{"formula": "reaction SiOC(CH3)(CHC(CH3)(O))* → acac* + Si* on Si-terminated NiSi2(111)", "case": "acac: acetylacetonate", "xc": "harmonic transition-state theory on rev-vdW-DF2", "remark": "this method missed its lab check on barriers", "log10(k1/s⁻¹), forward step, T = 200 °C": 3.4, "log10(k1/s⁻¹), forward step, T = 300 °C": 5.3, "log10(k1/s⁻¹), forward step, T = 400 °C": 6.6, "log10 kb (s⁻¹ per site, unit coverages) at 300 °C": 5.8}
{"formula": "conversion of adsorbed Co(CH₃)Cl and adsorbed hydrogen into adsorbed CoCl and adsorbed CH₄ on Al/Co-terminated CoAl(110)", "xc": "harmonic transition-state theory on rev-vdW-DF2", "remark": "this method missed its lab check on barriers; the saddle is only one stage's, and another may be higher; DFT didn't follow the whole path", "log10(kf/s⁻¹) at 200 °C, per site at unit coverages": 6.7, "log10(kf/s⁻¹) at 300 °C, per site at unit coverages": 8.0, "log10(kf/s⁻¹) at 400 °C, per site at unit coverages": 8.9}
{"formula": "decomposition of surface-bound Ru(cyclo-C(CH₂)CHCHCHCH) to adsorbed Ru and adsorbed cyclo-C(CH₂)CHCHCHCH on ruthenium (0001)", "xc": "harmonic transition-state theory on rev-vdW-DF2", "remark": "this method missed its lab check on barriers; DFT didn't follow the whole path", "log10(k1/s⁻¹), forward step, T = 200 °C": 8.4, "log10(k1/s⁻¹), forward step, T = 300 °C": 9.2, "log10(k1/s⁻¹), forward step, T = 400 °C": 9.7, "log10 kb (s⁻¹ per site, unit coverages) at 300 °C": 5.0}
{"formula": "HF(ads) → F(ads) + H(ads) on Rh(111) at 11.9 nm⁻² O precoverage", "case": "A = 1.01 nm²", "xc": "harmonic transition-state theory on optB88-vdW//rev-vdW-DF2", "remark": "the same calculation in rev-vdW-DF2 missed its lab check on clean surfaces' barriers", "log10(k1/s⁻¹), forward step, T = 200 °C": 0.8, "log10(k1/s⁻¹), forward step, T = 300 °C": 2.6, "log10(k1/s⁻¹), forward step, T = 400 °C": 4.0, "log10 kb (s⁻¹ per site, unit coverages) at 300 °C": 9.7, "log10 γ (reaction probability per gas-phase collision with the surface, no blocking by the layer, 300 °C)": -9.8}
{"formula": "scission of a ring bond in cyclo[CCCCH(O)CHCH]*, yielding CCHCHCH(O)CC*, on Mo(321)", "xc": "harmonic transition-state theory on RPBE//rev-vdW-DF2", "remark": "the barrier may be too low, as DFT didn't follow the whole path", "log10(k1/s⁻¹), forward step, T = 200 °C": 6.3, "log10(k1/s⁻¹), forward step, T = 300 °C": 7.5, "log10(k1/s⁻¹), forward step, T = 400 °C": 8.3, "common logarithm of the rate constant of the back reaction in s⁻¹ at 300 °C": 3.0}
{"formula": "dissociation of adsorbed CH₃N into adsorbed CH₂N and H on Cu(111)", "xc": "harmonic transition-state theory on r²SCAN+rVV10//rev-vdW-DF2", "remark": "the same calculation in rev-vdW-DF2 missed its lab check on barriers", "log10(k1/s⁻¹), forward step, T = 200 °C": 3.7, "log10(k1/s⁻¹), forward step, T = 300 °C": 5.3, "log10(k1/s⁻¹), forward step, T = 400 °C": 6.5, "log10 kb (s⁻¹ per site, unit coverages) at 300 °C": 5.6}
{"formula": "AlH₂F* → AlHF* + H* on the Al-terminated Al₃Ta(110) surface", "xc": "harmonic transition-state theory on r²SCAN+rVV10//rev-vdW-DF2", "remark": "the same calculation in rev-vdW-DF2 missed its lab check on barriers", "log10(k1/s⁻¹), forward step, T = 200 °C": 6.0, "log10(k1/s⁻¹), forward step, T = 300 °C": 7.4, "log10(k1/s⁻¹), forward step, T = 400 °C": 8.4, "log10 of the reactive sticking probability at 300 °C": 0.0}
{"formula": "dissociation of adsorbed CH₂C(OH)CHCO into adsorbed CH₂C(O)CHCO and H on Ni(111)", "xc": "harmonic transition-state theory on rev-vdW-DF2", "remark": "this method missed its lab check on barriers", "log10(k1/s⁻¹), forward step, T = 200 °C": 7.0, "log10(k1/s⁻¹), forward step, T = 300 °C": 8.0, "log10(k1/s⁻¹), forward step, T = 400 °C": 8.7, "log10 kb (s⁻¹ per site, unit coverages) at 300 °C": 4.8, "log10 of the reactive sticking probability at 300 °C": 0.0}
{"formula": "surface dissociation step AlH(CH₃)Cl* + * → Al(CH₃)Cl* + H* on Al/Ni-terminated NiAl(110)", "xc": "harmonic transition-state theory on r²SCAN+rVV10//rev-vdW-DF2", "remark": "the same calculation in rev-vdW-DF2 missed its lab check on barriers", "log10(k1/s⁻¹), forward step, T = 200 °C": 12.7, "log10(k1/s⁻¹), forward step, T = 300 °C": 12.8, "log10(k1/s⁻¹), forward step, T = 400 °C": 12.9, "log10 kb (s⁻¹ per site, unit coverages) at 300 °C": 11.3, "log10 of the reactive sticking probability at 300 °C": 0.0}
{"formula": "the reaction SiH2F* → SiHF* + H* on Si-terminated CoSi2(111)", "xc": "harmonic transition-state theory on rev-vdW-DF2", "remark": "this method missed its lab check on barriers", "log10(k1/s⁻¹), forward step, T = 200 °C": 11.0, "log10(k1/s⁻¹), forward step, T = 300 °C": 11.2, "log10(k1/s⁻¹), forward step, T = 400 °C": 11.4, "log10 kb (s⁻¹ per site, unit coverages) at 300 °C": 8.1}
{"formula": "loss of SiCl from cyclo[CH(SiCl)CHCHCHCH](a) to give Cp(a) + SiCl(a) on δ-phase Ni₂Si (Ni-terminated (100) surface, cell edges b < a < c)", "xc": "harmonic transition-state theory on r²SCAN+rVV10//rev-vdW-DF2", "remark": "the same calculation in rev-vdW-DF2 missed its lab check on barriers", "log10(k1/s⁻¹), forward step, T = 200 °C": 6.4, "log10(k1/s⁻¹), forward step, T = 300 °C": 7.7, "log10(k1/s⁻¹), forward step, T = 400 °C": 8.6, "log10 kb (s⁻¹ per site, unit coverages) at 300 °C": 9.1}
{"formula": "COOH* → CO₂* + H* on the Si-terminated TaSi₂(101̄2) surface", "xc": "harmonic transition-state theory on rev-vdW-DF2", "remark": "this method missed its lab check on barriers", "log10(k1/s⁻¹), forward step, T = 200 °C": 7.0, "log10(k1/s⁻¹), forward step, T = 300 °C": 8.1, "log10(k1/s⁻¹), forward step, T = 400 °C": 8.8}
{"formula": "reaction (MeCp)* → cyclo[C(CH2)CHCHCHCH]* + H* on Ir(111)", "xc": "harmonic transition-state theory on optB88-vdW//rev-vdW-DF2", "remark": "the same calculation in rev-vdW-DF2 missed its lab check on barriers", "log10(k1/s⁻¹), forward step, T = 200 °C": 8.0, "log10(k1/s⁻¹), forward step, T = 300 °C": 9.0, "log10(k1/s⁻¹), forward step, T = 400 °C": 9.6, "log10 kb (s⁻¹ per site, unit coverages) at 300 °C": 4.2}
{"formula": "dissociation of adsorbed SiBr₃ into SiBr₂* and Br* on Si-terminated t-MoSi₂(112) (tetragonal)", "xc": "harmonic transition-state theory on r²SCAN+rVV10//rev-vdW-DF2", "remark": "the same calculation in rev-vdW-DF2 missed its lab check on barriers; the saddle has no imaginary mode on a rigid slab; the saddle is mainly another motion than the bond's breaking", "log10(k1/s⁻¹), forward step, T = 200 °C": 10.4, "log10(k1/s⁻¹), forward step, T = 300 °C": 10.7, "log10(k1/s⁻¹), forward step, T = 400 °C": 10.9, "log10 kb (s⁻¹ per site, unit coverages) at 300 °C": 6.4}
{"formula": "surface dissociation step AlH₃F* + * → AlH₃* + F* on Al/Ir-terminated IrAl(110)", "xc": "harmonic transition-state theory on r²SCAN+rVV10//rev-vdW-DF2", "remark": "the same calculation in rev-vdW-DF2 missed its lab check on barriers", "log10(k1/s⁻¹), forward step, T = 200 °C": -0.7, "log10(k1/s⁻¹), forward step, T = 300 °C": 1.8, "log10(k1/s⁻¹), forward step, T = 400 °C": 3.5}
{"formula": "the reaction CO* → C* + O* on Si-terminated NbSi2(10-12)", "xc": "harmonic transition-state theory on rev-vdW-DF2", "remark": "this method missed its lab check on barriers", "log10(k1/s⁻¹), forward step, T = 200 °C": 1.1, "log10(k1/s⁻¹), forward step, T = 300 °C": 2.9, "log10(k1/s⁻¹), forward step, T = 400 °C": 4.2, "log10 of the reactive sticking probability at 300 °C": -0.9}